Computed values

We ran r2SCAN meta-GGA on Ba(BF4)3 in P63/m and found that its magnitude of the B quadrupole coupling constant is 0.199 MHz and its highest B NQR frequency is 0.105 MHz. We ran r2SCAN meta-GGA on KNaPtF6 in P312 and found that its magnitude of the Na quadrupole coupling constant is 1.87 MHz, its highest Na NQR frequency is 0.937 MHz, its electric field gradient (EFG) V_zz at fluorine nuclei is 21.2 ×10²¹ V/m² and its F-site field-gradient asymmetry parameter is 0.08. We ran r2SCAN meta-GGA on Y3RhIn3Ge2 in P-62m and found that its magnitude of the In quadrupole coupling constant is 293 MHz, its highest In NQR frequency is 48.5 MHz, its electric field gradient (EFG) V_zz at germanium nuclei is -9.63 ×10²¹ V/m², its Ge-site field-gradient asymmetry parameter is 0.00, its magnitude of the Ge quadrupole coupling constant is 45.6 MHz and its highest Ge NQR frequency is 7.61 MHz. We ran r2SCAN meta-GGA on Li3CuZr2S6 in C2/m and found that its magnitude of the Zr quadrupole coupling constant is 3.54 MHz and its highest Zr NQR frequency is 1.06 MHz. We ran r2SCAN meta-GGA on ScMnCoC2 in I-4m2 and found that its magnitude of the Mn quadrupole coupling constant is 39.1 MHz, its highest Mn NQR frequency is 11.7 MHz, its electric field gradient (EFG) V_zz at cobalt nuclei is 3.90 ×10²¹ V/m², its Co-site field-gradient asymmetry parameter is 0.00, its magnitude of the Co quadrupole coupling constant is 39.6 MHz and its highest Co NQR frequency is 8.48 MHz. When ordered Cs0.5Rb0.5I in P4/mmm is calculated with r²SCAN+rVV10, the magnitude of the Rb quadrupole coupling constant is 1.42 MHz, the highest Rb NQR frequency is 0.711 MHz, the electric field gradient (EFG) V_zz at iodine nuclei is 0.092 ×10²¹ V/m², the I-site field-gradient asymmetry parameter is 0.00, the magnitude of the I quadrupole coupling constant is 1.53 MHz and the highest I NQR frequency is 0.458 MHz. We ran r²SCAN+rVV10 on RbCuIrBr6 in C2 and found that its magnitude of the Cu quadrupole coupling constant is 86.8 MHz and its highest Cu NQR frequency is 43.4 MHz. We ran r2SCAN meta-GGA on Cu2TiIn in P63/mmc and found that its magnitude of the Ti quadrupole coupling constant is 8.60 MHz, its highest Ti NQR frequency is 1.84 MHz, its electric field gradient (EFG) V_zz at indium nuclei is 15.6 ×10²¹ V/m², its In-site field-gradient asymmetry parameter is 0.00, its magnitude of the In quadrupole coupling constant is 291 MHz and its highest In NQR frequency is 48.5 MHz.